- Zn2Be8PoTe9 [P1]: HSE06 with spin-orbit coupling calculated band gap 2.22 eV
- Rh4ThAc3 [Pmm2, orthorhombic]: r²SCAN net moment 0.00 μB per atom